* HfZr2TiO8 in Cmm2, -4.5% biaxial strain in the (001) plane: DFT (r2SCAN) hole eff. mass (directional harmonic avg.) 2.001 mₑ, strain energy 62.43 meV per atom, ⟨σ_∥⟩ (tension positive) -18.71 GPa